| crystal | space group | case | method | remark | apparent Hall density at T = 295 K based on the magnitude of the average R$_H$ [×10²² cm⁻³] | μ$_H$(295 K) per nm of mean free path [cm² V⁻¹ s⁻¹] |
|---|---|---|---|---|---|---|
| BaPtSb | P-6m2 | r2SCAN structure | HSE06 + Boltzmann transport with a constant mean free path | the same calculation in r2SCAN missed its lab check; without dispersion, so weakly bound layers or chains may lie too far apart; so anisotropic that a polycrystal's value can lie far from the mean | 0.897 | 3.72 |
| Zr3Rh5 | Cmcm | r2SCAN structure, axes b < c < a | r2SCAN with spin–orbit coupling + Boltzmann transport with a constant mean free path | the same calculation in r2SCAN missed its lab check | 19.2 | 0.125 |